Simulation summary

La-Rh-Bi compound La$_{4}$Rh$_{3}$Bi$_{8}$ in P$\bar{4}$m2 by r2SCAN+rVV10 -> worst-axis ρ$_{0λ}$ 112 ×10⁻¹⁶ Ω m², spin polarisation of the current 16 %